DFT results

Crystal, Symmetry, Case, Functional, Remark, Result
orthorhombic BaTa2O6, Pbam, -, DFT (r2SCAN), -, specific heat c_v at 298 K 0.292 J g⁻¹ K⁻¹
monoclinic SrTeO3, P21/c, holes, r2SCAN with spin–orbit coupling, "The holes are so heavy that they may hop rather than move in bands, which the calculation assumes", absolute Seebeck coefficient S(T = 900 K) at doping level N = 1e+18 cm⁻³ 820 μV K⁻¹; absolute Seebeck coefficient S(T = 900 K) at doping level N = 1e+19 cm⁻³ 622 μV K⁻¹; absolute Seebeck coefficient S(T = 900 K) at doping level N = 1e+20 cm⁻³ 423 μV K⁻¹; absolute Seebeck coefficient S(T = 900 K) at doping level N = 1e+21 cm⁻³ 221 μV K⁻¹
B3 MgSe, -, -, DFT (r2SCAN), -, implicit (volume expansion) part of the temperature derivative of the energy gap at 300 K -0.08 meV/K; lattice expansion contribution to the zero-point renormalization of the band gap -26 meV; thermal expansion contribution to the band gap renormalization at 300 K (including zero-point expansion) -34 meV
tetragonal TiSn2O6, P42/mnm, at 300 K, DFT (r2SCAN), -, median heat-carrier MFP 63 nm; median phonon group velocity (heat-carrying modes) 3.8 km/s; median heat-carrier lifetime 15 ps